r²SCAN+rVV10 predicts that chalcopyrite AgAlSe2 has a net magnetic moment of 0.0 μB/atom.
r²SCAN+rVV10 gives YGeSb [Cmcm, orthorhombic] a net magnetic moment of 0.0 μB/atom.